Calculated properties

In$_3$Sn (space group #221), neutral vacant In site, supercell of 32 atoms by HSEsol (remark: doubtful) => near-Fermi-level density of states (DOS, window half-width ≈ 0.4 eV) 0.475 states/eV per atom
Y$_2$Pd$_2$Al (space group #127), neutral interstitial H atom, supercell of 30 atoms by DFT-HSE06 => near-Fermi-level density of states (DOS, window half-width ≈ 0.4 eV) 0.467 states/eV per atom
MoN (space group #156), Sb substituting for Mo, substitution level 1/18 by optPBE-vdW => near-Fermi-level density of states (DOS, window half-width ≈ 0.4 eV) 0.546 states/eV per atom
Ir$_4$CuAuZn$_6$ (space group #12) by DFT (LDA) => near-Fermi-level density of states (DOS, window half-width ≈ 0.4 eV) 0.257 states/eV per atom
Mn$_2$Fe$_4$PdPtCo$_4$ (space group #12) by DFT-PBEsol => near-Fermi-level density of states (DOS, window half-width ≈ 0.4 eV) 0.889 states/eV per atom, spin polarization around the Fermi energy -56.14 %, largest single-site spin moment (m$_{max}$) 3.334 Bohr magnetons, mixing energy relative to MnFe$_2$PtCo$_2$ and MnFe$_2$PdCo$_2$ in the Cmmm structure -2.728 meV per atom
CaTi$_2$O$_4$ (space group #63), Pd substituting for Ti, substitution level 1/12 by DFT-PBEsol => near-Fermi-level density of states (DOS, window half-width ≈ 0.4 eV) 0.363 states/eV per atom
Cu$_2$NiO$_3$ (space group #59) by DFT-PBEsol (remark: not the ground state) => near-Fermi-level density of states (DOS, window half-width ≈ 0.4 eV) 0.484 states/eV per atom, spin polarization around the Fermi energy 1.77 %, largest single-site spin moment (m$_{max}$) 1.378 Bohr magnetons
La$_2$Ag$_3$Zn$_4$In (space group #115) by DFT-HSE06 => near-Fermi-level density of states (DOS, window half-width ≈ 0.4 eV) 0.580 states/eV per atom
Hf$_3$ZrO (space group #221) by DFT-r2SCAN => near-Fermi-level density of states (DOS, window half-width ≈ 0.4 eV) 0.680 states/eV per atom
Mg$_5$GaSn (space group #123), neutral vacant Mg site (14-fold site), supercell of 28 atoms by DFT-r2SCAN => near-Fermi-level density of states (DOS, window half-width ≈ 0.4 eV) 0.242 states/eV per atom
Pd8GaTe2 (space group P-1) by DFT-PBEsol => near-Fermi-level density of states (DOS, window half-width ≈ 0.4 eV) 0.418 states/eV per atom
Hf2AgCu (space group P4mm), Ni substituting for Ag, 1 in 8 by SG4 => near-Fermi-level density of states (DOS, window half-width ≈ 0.4 eV) 0.539 states/eV per atom
MgPt3 (space group Cmmm), Cd substituting for Mg, 1 in 8 by r²SCAN+rVV10 => near-Fermi-level density of states (DOS, window half-width ≈ 0.4 eV) 0.632 states/eV per atom
Lu$_3$Pd$_4$ (space group #148), Au substituting for Pd (site 2 of 3), substitution level 1/16 by DFT-HSE06 => near-Fermi-level density of states (DOS, window half-width ≈ 0.4 eV) 0.392 states/eV per atom
Pt3Bi2Se2 (space group I213), Pb substituting for Pt, 1 in 12 by AM05 => near-Fermi-level density of states (DOS, window half-width ≈ 0.4 eV) 0.331 states/eV per atom
Mg2IrAl3 (space group R-3m), neutral H interstitial, 24-atom cell by MS-PBEl => near-Fermi-level density of states (DOS, window half-width ≈ 0.4 eV) 0.334 states/eV per atom
Ca$_2$Pt$_4$ZnSn$_3$ (space group #115), neutral vacant Sn site (4-fold site), supercell of 30 atoms by optB88-vdW => near-Fermi-level density of states (DOS, window half-width ≈ 0.4 eV) 0.504 states/eV per atom
Mg$_2$Cu$_3$Ga (space group #194) by DFT-PBEsol (remark: doubtful) => near-Fermi-level density of states (DOS, window half-width ≈ 0.4 eV) 0.256 states/eV per atom
Hf3Zr5N8 (space group R-3m) by DFT-PBEsol => near-Fermi-level density of states (DOS, window half-width ≈ 0.4 eV) 0.316 states/eV per atom
LiSc$_2$Ni (space group #123) by GAM => near-Fermi-level density of states (DOS, window half-width ≈ 0.4 eV) 1.044 states/eV per atom
CaTaPd$_6$ (space group #123), neutral interstitial H atom, supercell of 32 atoms by r²SCAN+SOC (remark: doubtful) => near-Fermi-level density of states (DOS, window half-width ≈ 0.4 eV) 0.194 states/eV per atom
BaMg5Au2 (space group Immm), Ca substituting for Mg (2-fold site), 1 in 20 by DFT-PBEsol => near-Fermi-level density of states (DOS, window half-width ≈ 0.4 eV) 0.556 states/eV per atom
PtPdCu$_6$ (space group #123) by DFT (LDA) => near-Fermi-level density of states (DOS, window half-width ≈ 0.4 eV) 0.406 states/eV per atom
LaCoGe$_3$ (space group #107) by rev-vdW-DF2 => near-Fermi-level density of states (DOS, window half-width ≈ 0.4 eV) 0.395 states/eV per atom
Ti$_3$CAsN (space group #164), S substituting for N, substitution level 1/8 by DFT-HSE06 => near-Fermi-level density of states (DOS, window half-width ≈ 0.4 eV) 0.315 states/eV per atom
MgWPt2 (space group P4/mmm), neutral Mg vacancy, 32-atom cell by DFT-r2SCAN => near-Fermi-level density of states (DOS, window half-width ≈ 0.4 eV) 0.454 states/eV per atom
TaN (space group #189), Li substituting for Ta (6-fold site), substitution level 1/18 by DFT-r2SCAN => near-Fermi-level density of states (DOS, window half-width ≈ 0.4 eV) 0.163 states/eV per atom
Ca$_5$Ir$_3$O$_{12}$ (space group #189) by DFT-r2SCAN => near-Fermi-level density of states (DOS, window half-width ≈ 0.4 eV) 0.501 states/eV per atom
La$_3$YIn$_4$ (space group #123), Cd substituting for In (8-fold site), substitution level 1/16 by r²SCAN+SOC => near-Fermi-level density of states (DOS, window half-width ≈ 0.4 eV) 0.633 states/eV per atom
alpha-Cu$_3$V$_2$O$_8$ (space group #2) by DFT-PBEsol => near-Fermi-level density of states (DOS, window half-width ≈ 0.4 eV) 0.319 states/eV per atom, spin polarization around the Fermi energy -37.27 %, largest single-site spin moment (m$_{max}$) 0.505 Bohr magnetons
ZrTa$_2$C$_3$ (space group #15), neutral vacant Ta site (site 1 of 2), supercell of 36 atoms by DFT-r2SCAN => near-Fermi-level density of states (DOS, window half-width ≈ 0.4 eV) 0.233 states/eV per atom
La2YSn (space group P4/mmm), Pb substituting for Sn, 25% Pb by rMS-RPBEl => near-Fermi-level density of states (DOS, window half-width ≈ 0.4 eV) 1.196 states/eV per atom